DFT results

r2SCAN meta-GGA predicts that monoclinic InGa₅N₃PAs₂ (#8) has a mean distance from In to its nearest neighbour of 2.170 Å and a mean distance from Ga to its nearest neighbour of 2.062 Å.